Simulation summary

* 2H-WS₂ (space group P63/mmc) with P replacing 1.56% of the S atoms (5.7×10²⁰ cm⁻³), bulk layered material, ordered neutral dopants, lattice constants fixed at pristine r2SCAN+rVV10 values, SOC neglected: LAK on r²SCAN+rVV10 geometries (remark: not checked against measurements) doped-to-undoped band velocity ratio at the Fermi surface, corrected for supercell band folding 0.96, unfolded spectral weight at the Fermi wave vector kF 82 %, P-projected weight of the band at EF 4.9 %, fraction of the band on the replaced host atom prior to doping, at the Fermi surface 0.5 %
* O vacancy with added H near the amorphous Al₂O₃/amorphous In₃GaZn₂O₈ interface, 0.4 Å into the a-Al₂O₃ from interface 2: DFT-HSE06 (remark: one site in one model; the passivant doesn't stay bonded at the defect; its depth differs with its charge) spin-only total magnetic moment of the supercell, charge state +3 0.00 Bohr magnetons, distance from the H atom to its nearest bonded neighbor, O, in the +3 charge state 0.965 angstrom, IAO partial charge on H (charge state +3) 0.40 e
* bare (001) surface of monoclinic HfO₂, surface O atom (bonded to 2 Hf, and to C of the adsorbate; level with the adsorbate-free surface's top heavy atom) beside intact adsorbed acetic acid, adsorption density 0.95 nm⁻²: r²SCAN+rVV10 (remark: the surface is metastable, as it has a lower form; at best metastable, as a reacted form is lower; a bond of the surface opens) distance from O to its nearest bonded Hf neighbour 2.12 angstrom, maximum O–Hf bond length 2.21 angstrom, bond length between surface O and adsorbate C 1.41 angstrom
* wurtzite AlN in P63mc, H on N's site, charge -1, 1 unpaired electron, H relaxed off the site, like an interstitial beside a vacancy, no free-carrier scattering, 1e20 defects/cm³, averaged over directions: HSE06 (partly with r²SCAN force constants) + T-matrix and Boltzmann transport (remark: the same calculation in r2SCAN missed its lab check on dopants that give free carriers; the defect's scattering is probably a little low; leaves out scattering by the defect's spin or reorientation; the change in the bonds probably reaches beyond the atoms calculated; from a small supercell, whose images affect the defect strongly; rough, as a distortion around the defect is nearly unstable) relative decrease in lattice thermal conductivity κL at room temperature 69 %, increase in inverse thermal conductivity at room temperature 6.7 m K/kW
* β-Si3N4 in P63/m, Rh on Si's site, charge +1, atom: Si with 4 N at 1.71 to 1.75 Å, 2.9 Å from the defect: PBEsol ΔSCF on r²SCAN geometries (remark: such values missed their lab check; the frozen core may make Si's shifts 10 to 20% too large) Si 2p XPS chemical shift relative to the defect-free host 0.62 eV
* H-Si(111) surface with each top Si atom singly terminated, etch step (*Si)3SiH + I(g) → (*Si)3Si• + HI(g) (I• taking H), A_cell = 1.15 nm²: HSE06-D3(BJ)//r²SCAN+rVV10 with a ωB97M-V cluster correction (remark: r2SCAN+rVV10 missed its lab check on barriers; semilocal DFT tends to lower or remove radicals' barriers; the saddle may be that of another motion; without the halogen atom's spin-orbit coupling) barrier height relative to the separated reactants 0.03 eV
* Cu₂O(100) with bridging OH at an areal density of 5.6/nm², standing in for copper's native oxide, reaction O-[C3H9Si]* + MoCl5 → O-MoCl4* + [C3H9Si]Cl at a full inhibitor layer of (dimethylamino)trimethylsilane (bound by SiMe3(NMe2) + H* → SiC3H9* + C2H7N; 2.8 per nm²), in-plane cell area 1.43 nm²: rev-vdW-DF2//r²SCAN+rVV10 (remark: not checked against measurements; an unconfirmed saddle) TS energy relative to separated reactants 2.25 eV
* InGaZnO₄ in P2/m, defect pair of Ga-site Si and O-site N, Ga and Zn ordered in rows, charge +1, spin 1/2, on the O site with 2 Ga and 2 Zn at a mean 2.03 Å, about C1 symmetry, nucleus: In with 6 O at 2.13 to 2.28 Å, 3.26 Å from the atom with the most spin: DD-PBE0 on HSE06 geometries atomic spin population (Voronoi partitioning) -0.001 electrons
* gas-phase dissociative electron attachment e⁻ + GeMeI → GeI + CH3⁻: CCSD(T)//ωB97X-D3(BJ) (remark: not checked against measurements) thermochemical onset at 0 K 2.56 eV
* clean wurtzite ZnO(101̄0), surface Zn atom (bonded to 3 O, and to Cl of the adsorbate; 0.1 Å above the adsorbate-free surface's top heavy atom; one of 4 alike) beside the adsorbed product of the step HfCl3* → HfCl2* + Cl* (earlier: HfCl4 dissociates at its bond to Cl), adsorption density 0.75 nm⁻²: HSE06 ΔSCF on r²SCAN+rVV10 geometries (remark: its lab check passed, but had no case like this; its calibration, in a metal, may not carry over; the product may have lower forms) Zn 2p3/2 BE (vs. E_vac of the adsorbate-free surface, one-point calibration to experiment) 1026.84 eV
* monoclinic P21/c HfO₂ with 6.25% cation-site Ca doping and 3.12% of O sites vacant for charge compensation, epitaxially strained to the (001) plane of the polar phase at -2% biaxial strain, in its own lowest-energy orientation, single Hf₃₀Ca₂O₆₂ SQS: r²SCAN+rVV10 (remark: not checked against measurements) short lattice constant of the pseudocubic cell 4.922 angstrom, intermediate pseudocubic lattice constant 5.136 angstrom, longest pseudocubic axis 5.366 angstrom
* clean (100)-oriented TiN surface, (1-ethyl-1,4-cyclohexadiene)(ethylbenzene)ruthenium adsorbed on a full inhibitor layer of acetylacetone (enol) (bound by Hacac → C5H7O2* + ½ H2; 3.4 per nm²), less one molecule per cell,, in-plane cell area 1.78 nm²: optB88-vdW//r²SCAN+rVV10 (remark: not checked against measurements; its electronic state is in doubt) adsorption energy for molecular (undissociated) adsorption, negative if favourable -0.90 eV
* Ni3Al in Pm-3m, interstitial C, most stable site, C next to 6 Ni: DFT-r2SCAN (remark: run without spin, though r2SCAN would give the crystal moments) Bader charge on C -0.84 e, V_Bader(C) 7.0 Å^3
* RhAl in Pm3̄m, isolated [111] nanowire with a diameter of 0.96 nm, made, 28 atoms/cell, cell formula Al₁₄Rh₁₄, 300 K, I ∥ wire axis: PBEsol + non-self-consistent spin-orbit coupling on rescaled r²SCAN geometries (remark: not checked against measurements) ballistic conductance Gb 5.02 G₀, ballistic conductance per unit cross-sectional area 0.544 ×10¹⁵ S/m², ratio of ballistic conductance per cross-sectional area to that of the bulk 1.27, ratio of electrical conductivity to that of the bulk for a common constant relaxation time 0.338
* elementary step cyclo[C(CH₂CH₃)(SiCl)CHCHCHCH]_ads → cyclo[C(CH₂CH₃)(Si)CHCHCHCH]_ads + Cl_ads at the Si-terminated NiSi₂(111) surface: RPBE//rev-vdW-DF2 reaction barrier measured from the adsorbed reactant 0.90 eV
* gaseous Mo(NtBu)Cl⁻, triplet, anion of: (tert-butylimido)chloromolybdenum: ωB97X-D3(BJ) zero-point vibrational energy 3.464 eV
* hydrogenated amorphous SiCN with 39 atomic percent hydrogen (simulated as Si₃₆N₂₂C₂₈H₅₄), reaction Si-H + HCl → Si-Cl + H2 of one molecule with one Si-H bond, avg. over 3 typical bond sites: r²SCAN on r²SCAN+rVV10 geometries (remark: the same calculation in r2SCAN+rVV10 missed its lab check on reaction energies; the glass is a bond-switching model) reaction energy ΔE (from the isolated molecule and bare glass, byproduct released as gas, negative if favorable) -0.81 eV
* gas-phase reaction CH3C(O)OH + Si(NH2)(OSiH3)3 → NH3 + Si(OSiH3)3(OC(O)(CH3)), second reactant: a molecular model of an amino group on oxide; surface modeled: silicon oxynitride: r²SCAN-D4//ωB97X-D3(BJ) (remark: not checked against measurements) enthalpy of the singlet transition state relative to the separated reactants at 298 K -26.3 kJ mol⁻¹
* RuAl in Pm-3m, free-standing 1.9 nm thick (110) film, 9 atomic layers, with 7.9 F atoms/nm² adsorbed in an ordered layer on the top face, 300 K, current along [001]: DFT-r2SCAN (remark: not checked against measurements) Sharvin conductance per unit width 27.8 G₀/nm, ballistic conductance per unit cross-sectional area 1.13 ×10¹⁵ S/m², ratio of ballistic conductance per cross-sectional area to that of the bulk 0.894, ratio of electrical conductivity to that of the bulk for a common constant relaxation time 0.697
* homogeneous gas reaction in which RhH(CO)₃ oxidatively adds HCl to afford RhH₂Cl(CO)₃: CCSD(T)//ωB97X-D3(BJ) (remark: the same calculation in ωB97M-V missed its lab check on activation energies; its basis overbinds saddles with such heavy atoms, so the barrier is probably too low) enthalpy of the singlet transition state relative to the separated reactants at 298 K 43.4 kJ mol⁻¹
* aqueous cleavage of the Ge-Ge bond of GeH3-GeH3 (a cluster model of germanium) by water, 3 additional explicit water molecules, pure water, direct pathway without an adduct: LC-ωPBE-D3(BJ)/SMD//B3LYP-D4 (remark: this method missed its lab check; the change with temperature is unreliable; rough, as its top isn't a saddle; ωB97M-V's barriers for Ge and SiGe are far above those from measured etch rates) base-10 logarithm of the per-bond Eyring rate (s⁻¹) in neat water at 80 °C -15.1, base-10 logarithm of the per-bond Eyring rate (s⁻¹) in neat water at 160 °C -11.1
* the gas-phase dissociative electron attachment e⁻ + Ti(NH2)3 → Ti(NH2)2 + NH2⁻: PBE0-D3(BJ)//ωB97X-D3(BJ) (remark: not checked against measurements) thermochemical onset at 0 K 3.45 eV
* O⁺ fragment ion production via e⁻ + ReO₂(NH₂) → ReO(NH₂) + O⁺ + 2e⁻ in the gas phase: PBE0-D3(BJ)//ωB97X-D3(BJ) (remark: not checked against measurements) thermochemical onset at 0 K 20.92 eV
* F on O's site in a stack of amorphous Al₂O₃ between Pt(111) electrodes, 2.5 Å from the outermost atomic plane of the electrode at interface 1, coordinated by 2 Al and 1 Pt, 9.9×10¹³ cm⁻²: DFT-r2SCAN (remark: one site in one model) Bader electron transfer from the defect to the electrode 0.42, nearest-neighbor distance of the F atom, to Al 1.88 angstrom, Bader partial charge of F -0.93 e
* tBuOH adsorbed on bare anatase TiO2(101), associative (non-dissociative) adsorption at 0.86 nm⁻²: HSE06-D3//r²SCAN+rVV10 E_slab+ads − E_slab − E_ads,free -1.30 eV
* N₂ adsorbate on PtSi(011) with Si termination, indexed with axes b < a < c: detailed balance with unit sticking on rev-vdW-DF2 (remark: this method missed its lab check on binding energies) log10 k_des (s⁻¹) at 200 °C 12.3, log10 k_des (s⁻¹) at 300 °C 12.3, log10 k_des (s⁻¹) at 400 °C 12.3
* amorphous In-Ga-Zn oxide (In:Ga:Zn = 1:3:2), Ga atom (bonded to 4 O; 2.42 Å from the defect) at an O vacancy holding two H (charge 0; as two H on metals; the missing O was bonded to 2 In and 1 Ga; nearest metals In at 1.8 Å, Ga at 1.8 Å, In at 2.3 Å, Ga at 3.1 Å and Ga at 3.2 Å): LAK on r²SCAN geometries (remark: such values missed their lab check; a learned potential made the glass) ⁷¹Ga QCC (C_Q) 25.9 MHz
* bare Cu(111), C atom (bonded to H and 2 C; one of 3 alike) of intact adsorbed pyridine, coverage 1.14 per nm²: r²SCAN ΔSCF on r²SCAN+rVV10 geometries (remark: not checked against measurements; a charge-transfer final state, so the main line may lie higher) core-level C 1s binding-energy shift (relative to C bonded to H and 2 C in gaseous pyridine, 1.39 and 1.39 Å from its heavy neighbours, after adding the adsorbate-free surface's work function) -0.80 eV, final-state (screening) part of the C 1s shift (relative to C bonded to H and 2 C in gaseous pyridine, 1.39 and 1.39 Å from its heavy neighbours, after adding the adsorbate-free surface's work function) -2.45 eV
* GaMe3 adsorbed on Ru(0001), with a quarter layer of O in hcp hollows (2×2), coverage 0.99 per nm², reacted: split into GaCH3 (on Ru) and 2 × CH3 (on Ru), 2 Ga-C bonds opened: vdW-DF2 (remark: not checked against measurements; other products may be lower) reaction energy for chemisorption from the gas, with reaction at the surface (negative = exothermic) -1.37 eV
* clean (110) surface of molybdenum, reaction C2H5O* + H2 → EtOH + H* at a full inhibitor layer of ethanol (bound by EtOH → C2H5O* + ½ H2; 5.9 per nm²), in-plane cell area 1.54 nm²: RPBE//r²SCAN+rVV10 (remark: r2SCAN+rVV10 missed its lab check on layers' densities and losses; the reference surface relaxed to a lower form) ΔE, separated reactants → separated products -0.95 eV
* one K atom on a free-standing octahedral (1T) PtS₂ monolayer missing one S atom from its upper face, at the top of the penetration barrier: r²SCAN+rVV10 E_def of the sheet 4.80 eV
* gas-phase reaction GeCl4 → GeCl3 + Cl: a collision-limit estimate on PBE0-D3(BJ) (remark: not checked against measurements) log₁₀ of the upper-bound high-pressure-limit rate coefficient in s⁻¹ at 200 °C -22.2, log₁₀ of the upper-bound high-pressure-limit rate coefficient in s⁻¹ at 300 °C -15.2, log₁₀ of the upper-bound high-pressure-limit rate coefficient in s⁻¹ at 400 °C -10.3